Calculated properties

Crystal; System; Theory; Remark; Result
supported Pd6 cluster on low-cristobalite SiO2(101) covered with OSiMe3 at 2.4 groups/nm² and OH at 2.4 groups/nm²; most stable flat-lying geometry; r2SCAN+rVV10; "may include a change of the surface itself; an atom lies within the surface; the flat form may be barely stable, or a saddle; the flat form isn't level"; "r_min(Pd-Pd) within the cluster 2.58 angstrom; nearest-neighbour distance to surface H 1.70 angstrom; net Bader charge of the cluster 0.01 e; Hirshfeld-partitioned net spin moment on the supported cluster 0.0 μ_B; E_adh, frozen free-cluster reference (positive = bound) 5.24 eV"
6-atom Pd cluster on the bare NiAl(110) surface; most stable 3D or vertical isomer; r2SCAN+rVV10; -; "r_min(Pd-Pd) within the cluster 2.66 angstrom; nearest-neighbour distance to surface Al 2.37 angstrom; net Bader charge of the cluster -4.02 e; Hirshfeld-partitioned net spin moment on the supported cluster 0.0 μ_B; E_adh, frozen free-cluster reference (positive = bound) 14.76 eV"